Simulation summary

amorphous InGaZnO_x (In/Ga/Zn molar ratio 1/3/2), O atom (bonded to 1 In, 1 Ga and 1 Zn; 2.68 Å from the defect) at an O vacancy (charge +2; the missing O was bonded to 2 In, 1 Ga and 1 Zn; nearest metals Zn at 2.2 Å, In at 2.3 Å, In at 2.3 Å, Ga at 2.9 Å and Ga at 3.2 Å) by LAK on r2SCAN geometries (remark: such values missed their lab check; a learned potential made the glass) → ¹⁷O quadrupolar coupling constant C_Q 4.60 MHz
amorphous Ga-Zn oxide (Ga:Zn = 1:2), O atom (bonded to 2 Ga and 1 Zn; 3.37 Å from the defect) at an O vacancy holding two H (charge +2; as one H on metal and a hydroxyl; the missing O was bonded to 2 Ga and 1 Zn; nearest metals Ga at 1.9 Å, Ga at 1.9 Å, Ga at 2.9 Å, Zn at 3.0 Å and Zn at 3.3 Å) by DFT-r2SCAN (remark: such values missed their lab check; a learned potential made the glass) → ¹⁷O quadrupolar coupling constant C_Q 4.89 MHz, ηQ 0.81
amorphous In-Zn-O with In:Zn = 1:5, O atom (bonded to 4 Zn; 2.68 Å from the defect) at interstitial H (charge +1; as a hydroxyl; nearest metals Zn at 2.4 Å, Zn at 2.4 Å, Zn at 2.5 Å, Zn at 2.8 Å and Zn at 2.8 Å) by HSE06 on r2SCAN geometries (remark: such values missed their lab check; a learned potential made the glass) → ¹⁷O quadrupolar coupling constant C_Q -2.09 MHz
non-crystalline Ga2O3, O atom (bonded to 3 Ga at 1.82 to 1.93 Å) (the higher in coupling of 2 such), defect-free, quenched sample 8 by DFT-r2SCAN (remark: such values missed their lab check; a learned potential made the glass) → ¹⁷O quadrupolar coupling constant C_Q 5.91 MHz, ηQ 0.15
amorphous In-Ga-O with In:Ga = 1:5, O atom (bonded to 4 Ga at 1.92 to 2.23 Å), defect-free, quenched sample 5 by DFT-r2SCAN (remark: such values missed their lab check; a learned potential made the glass) → ¹⁷O quadrupolar coupling constant C_Q -2.50 MHz, ηQ 0.44
amorphous In-Zn oxide (In:Zn = 5:1), O atom (bonded to 2 In and 1 Zn; 3.21 Å from the defect) at an O vacancy (charge +2; the missing O was bonded to 3 In; nearest metals In at 2.3 Å, In at 2.5 Å, In at 3.0 Å, In at 3.6 Å and In at 3.7 Å) by LAK on r2SCAN geometries (remark: such values missed their lab check; a learned potential made the glass; includes a lasting rearrangement of the glass) → ¹⁷O quadrupolar coupling constant C_Q 3.42 MHz
amorphous InGaZnO_x (In/Ga/Zn molar ratio 2/3/1), O atom (bonded to 2 In and 1 Ga; 3.38 Å from the defect) at an O vacancy (charge +2; the missing O was bonded to 3 In and 1 Ga; nearest metals In at 2.4 Å, In at 2.4 Å, In at 2.5 Å, Ga at 2.6 Å and Ga at 2.6 Å) by DFT-r2SCAN (remark: such values missed their lab check; a learned potential made the glass; includes a lasting rearrangement of the glass) → ¹⁷O quadrupolar coupling constant C_Q 5.58 MHz, ηQ 0.29
amorphous In-Ga oxide (In:Ga = 3:1), O atom (neighbours In at 2.10 Å (which has 5 O), In at 2.13 Å (4 O), In at 2.19 Å (6 O), In at 2.27 Å (7 O); 2.68 Å from the defect) at an O vacancy holding one H (charge +1; as H on metal; the missing O was bonded to 4 In; nearest metals In at 1.9 Å, In at 2.3 Å, In at 2.6 Å, In at 2.8 Å and In at 3.3 Å) by LAK on r2SCAN geometries (remark: such values missed their lab check; a learned potential made the glass) → ¹⁷O quadrupolar coupling constant C_Q 0.87 MHz, ηQ 0.79
amorphous In-Ga-O with In:Ga = 1:2, O atom (bonded to 3 Ga; 2.96 Å from the defect) at an O vacancy (charge 0; the missing O was bonded to 1 In and 2 Ga; nearest metals Ga at 1.5 Å, In at 1.9 Å, Ga at 2.4 Å, In at 3.2 Å and Ga at 3.6 Å) by LAK on r2SCAN geometries (remark: such values missed their lab check; a learned potential made the glass) → ¹⁷O quadrupolar coupling constant C_Q 4.26 MHz
amorphous Ga-Zn-O with Ga:Zn = 1:1, O atom (bonded to 2 Ga and 2 Zn; 3.87 Å from the defect) at interstitial H (charge +1; as a hydroxyl; nearest metals Ga at 2.4 Å, Zn at 2.5 Å, Ga at 2.6 Å, Zn at 3.1 Å and Zn at 3.1 Å) by DFT-r2SCAN (remark: such values missed their lab check; a learned potential made the glass; includes a lasting rearrangement of the glass) → ¹⁷O quadrupolar coupling constant C_Q 3.50 MHz, ηQ 0.81
amorphous InGaZnO_x (In/Ga/Zn molar ratio 3/2/1), O atom (bonded to 1 In, 1 Ga and 2 Zn; 2.87 Å from the defect) at an O vacancy holding one H (charge +1; as H on metal; the missing O was bonded to 1 In, 1 Ga and 2 Zn; nearest metals Ga at 1.9 Å, Zn at 2.3 Å, In at 2.5 Å, Zn at 2.6 Å and Ga at 3.2 Å) by DFT-r2SCAN (remark: such values missed their lab check; a learned potential made the glass; includes a lasting rearrangement of the glass) → ¹⁷O quadrupolar coupling constant C_Q -2.02 MHz, ηQ 0.85
amorphous In-Zn oxide (In:Zn = 2:1), O atom (bonded to 4 In; 3.12 Å from the defect) at an O vacancy (charge 0; the missing O was bonded to 1 In and 2 Zn; nearest metals Zn at 1.7 Å, In at 1.8 Å, Zn at 2.4 Å, In at 3.5 Å and In at 3.5 Å) by DFT-r2SCAN (remark: such values missed their lab check; a learned potential made the glass; includes a lasting rearrangement of the glass) → ¹⁷O quadrupolar coupling constant C_Q 2.46 MHz, ηQ 0.60
amorphous In-Ga-Zn oxide (In:Ga:Zn = 3:1:1), O atom (bonded to 2 In and 1 Ga; to 1 In and 2 Ga without the defect; 2.44 Å from the defect) at interstitial H (charge +1; as a hydroxyl; nearest metals Zn at 2.3 Å, Zn at 2.5 Å, In at 2.6 Å, In at 2.8 Å and In at 2.8 Å) by DFT-r2SCAN (remark: such values missed their lab check; a learned potential made the glass; includes a lasting rearrangement of the glass) → ¹⁷O quadrupolar coupling constant C_Q 5.66 MHz, ηQ 0.12
amorphous Ga-Zn-O with Ga:Zn = 1:5, O atom (bonded to 1 Ga and 3 Zn; to 1 Ga and 2 Zn without the defect; 3.11 Å from the defect) at interstitial H (charge -1; as a hydroxyl; nearest metals Zn at 2.3 Å, Zn at 2.4 Å, Zn at 2.6 Å, Ga at 2.6 Å and Zn at 2.6 Å) by DFT-r2SCAN (remark: such values missed their lab check; a learned potential made the glass; metals trap two of the electrons, and in HSE06 such forms are almost never as stable as charge +1; includes a lasting rearrangement of the glass) → ¹⁷O quadrupolar coupling constant C_Q -2.09 MHz, ηQ 0.38
amorphous InGaZnO_x (In/Ga/Zn molar ratio 5/1/6), O atom (of a hydroxyl; neighbours In at 2.24 Å (which has 6 O), In at 2.25 Å (5 O), Zn at 2.27 Å (5 O); H at 0.970 Å; 0.97 Å from the defect) at interstitial H (charge +1; as a hydroxyl; nearest metals In at 2.6 Å, In at 2.6 Å, Zn at 2.7 Å, Zn at 2.7 Å and In at 3.0 Å) by DFT-r2SCAN (remark: such values missed their lab check; a learned potential made the glass) → ¹⁷O quadrupolar coupling constant C_Q -6.35 MHz, ηQ 0.74
amorphous In-Ga-O with In:Ga = 2:1, O atom (bonded to 2 In and 1 Ga at 1.87 to 2.19 Å), defect-free, quenched sample 3 by HSE06 on r2SCAN geometries (remark: such values missed their lab check; a learned potential made the glass) → ¹⁷O quadrupolar coupling constant C_Q 3.66 MHz
amorphous Ga-Zn oxide (Ga:Zn = 5:1), O atom (bonded to 3 Ga; 2.70 Å from the defect) at an O vacancy holding two H (charge +2; as one H on metal and a hydroxyl; the missing O was bonded to 3 Ga; nearest metals Ga at 1.8 Å, Ga at 2.0 Å, Ga at 2.2 Å, Ga at 3.1 Å and Zn at 3.6 Å) by LAK on r2SCAN geometries (remark: such values missed their lab check; a learned potential made the glass) → ¹⁷O quadrupolar coupling constant C_Q 4.29 MHz
amorphous InGaZnO_x (In/Ga/Zn molar ratio 2/1/2), O atom (bonded to 2 Ga and 2 Zn; 3.02 Å from the defect) at interstitial H (charge +1; as a hydroxyl; nearest metals Ga at 2.4 Å, Zn at 2.4 Å, Ga at 2.9 Å, Zn at 3.0 Å and In at 3.3 Å) by LAK on r2SCAN geometries (remark: such values missed their lab check; a learned potential made the glass) → ¹⁷O quadrupolar coupling constant C_Q -3.47 MHz
amorphous Ga-Zn-O with Ga:Zn = 2:1, O atom (bonded to 3 Ga; 3.64 Å from the defect) at an O vacancy (charge +2; the missing O was bonded to 2 Ga and 2 Zn; nearest metals Ga at 2.1 Å, Ga at 2.3 Å, Zn at 2.4 Å, Zn at 2.7 Å and Ga at 3.6 Å) by DFT-r2SCAN (remark: such values missed their lab check; a learned potential made the glass) → ¹⁷O quadrupolar coupling constant C_Q 6.65 MHz, ηQ 0.23
amorphous InGaZnO_x (In/Ga/Zn molar ratio 1/1/4), O atom (bonded to 2 Ga and 1 Zn; 2.82 Å from the defect) at an O vacancy holding two H (charge 0; as two H on metals; the missing O was bonded to 1 In, 1 Ga and 2 Zn; nearest metals Ga at 1.8 Å, Zn at 2.1 Å, In at 2.4 Å, Zn at 2.6 Å and Ga at 3.3 Å) by HSE06 on r2SCAN geometries (remark: such values missed their lab check; a learned potential made the glass) → ¹⁷O quadrupolar coupling constant C_Q 4.36 MHz
amorphous In-Ga-Zn oxide (In:Ga:Zn = 1:2:1), O atom (bonded to 2 Ga and 2 Zn; 3.38 Å from the defect) at an O vacancy holding two H (charge +2; as one H on metal and a hydroxyl; the missing O was bonded to 2 Ga and 1 Zn; nearest metals Ga at 1.7 Å, Zn at 2.1 Å, Ga at 2.9 Å, Ga at 3.1 Å and Zn at 3.3 Å) by HSE06 on r2SCAN geometries (remark: such values missed their lab check; a learned potential made the glass; includes a lasting rearrangement of the glass) → ¹⁷O quadrupolar coupling constant C_Q 2.33 MHz
amorphous In-Ga-Zn oxide (In:Ga:Zn = 2:1:3), O atom (bonded to 1 In, 1 Ga and 2 Zn; 2.77 Å from the defect) at interstitial H (charge -1; as H on metal; nearest metals In at 1.9 Å, In at 2.5 Å, In at 2.5 Å, Zn at 2.5 Å and Ga at 2.7 Å) by LAK on r2SCAN geometries (remark: such values missed their lab check; a learned potential made the glass; usually not the lowest form at this charge) → ¹⁷O quadrupolar coupling constant C_Q 3.12 MHz
amorphous In-Ga-O with In:Ga = 1:1, O atom (bonded to 2 In and 2 Ga; 3.72 Å from the defect) at an O vacancy with one H 3.4 Å away (charge -1; as H on metal; the missing O was bonded to 3 In and 1 Ga; the metals nearest to the vacant site are In at 1.5 Å, In at 2.0 Å, Ga at 2.2 Å, In at 3.3 Å and Ga at 3.6 Å) by DFT-r2SCAN (remark: such values missed their lab check; a learned potential made the glass; metals trap two of the electrons, and in HSE06 such forms are almost never as stable as charge +1) → ¹⁷O quadrupolar coupling constant C_Q 2.56 MHz, ηQ 0.67
amorphous InGaZnO_x (In/Ga/Zn molar ratio 10/1/1), O atom (bonded to 4 In at 2.13 to 2.28 Å) (the lower in coupling of 2 such), defect-free, quenched sample 6 by DFT-r2SCAN (remark: such values missed their lab check; a learned potential made the glass) → ¹⁷O quadrupolar coupling constant C_Q -1.82 MHz, ηQ 0.46
amorphous InGaZnO_x (In/Ga/Zn molar ratio 1/3/6), O atom (neighbours Ga at 1.83 Å (which has 4 O), Zn at 1.90 Å (4 O), Zn at 2.08 Å (4 O); 2.6 Å from the defect) at an O vacancy with one H 2.5 Å away (charge -1; as H on metal; the missing O was bonded to 1 Ga and 2 Zn; the metals nearest to the vacant site are Zn at 1.3 Å, Ga at 1.7 Å, Ga at 2.8 Å, Zn at 2.9 Å and Zn at 3.4 Å) by DFT-r2SCAN (remark: such values missed their lab check; a learned potential made the glass; metals trap two of the electrons, and in HSE06 such forms are almost never as stable as charge +1) → ¹⁷O quadrupolar coupling constant C_Q 4.36 MHz, ηQ 0.12
amorphous In-Zn-O with In:Zn = 1:2, O atom (bonded to 2 In and 1 Zn at 2.03 to 2.13 Å), defect-free, quenched sample 6 by DFT-r2SCAN (remark: such values missed their lab check; a learned potential made the glass) → ¹⁷O quadrupolar coupling constant C_Q -4.04 MHz, ηQ 0.88
amorphous InGaZnO_x (In/Ga/Zn molar ratio 4/1/1), O atom (bonded to 4 In at 2.09 to 2.41 Å), defect-free, quenched sample 6 by DFT-r2SCAN (remark: such values missed their lab check; a learned potential made the glass) → ¹⁷O quadrupolar coupling constant C_Q -2.44 MHz, ηQ 0.70
a-InGaZnO4 (low density, 5.24 g/cc), O atom (bonded to 2 In, 1 Ga and 1 Zn; 2.93 Å from the defect) at an O vacancy (charge +2; the missing O was bonded to 1 In, 1 Ga and 1 Zn; nearest metals Ga at 2.4 Å, In at 2.5 Å, Zn at 2.6 Å, Ga at 2.8 Å and Zn at 3.3 Å) by HSE06 on r2SCAN geometries (remark: such values missed their lab check; a learned potential made the glass) → ¹⁷O quadrupolar coupling constant C_Q 3.14 MHz